Calculated properties

Calculations on the copper nickel oxide Cu₃NiO₆ [C2, no. 5] with r2SCAN+U yield a magnetic moment of 0.00 μB/atom.